First-principles data

We ran rev-vdW-DF2 on the reaction HCHO* → CH2* + O* on Ru(0001) precovered with 1.9 (EtCp) per nm² (1.59 nm² cell) (remark: this method missed its lab check on clean surfaces' barriers) and found that its transition-state energy relative to the adsorbed reactant is 0.92 eV and its reverse reaction barrier with respect to separately adsorbed products is 1.96 eV.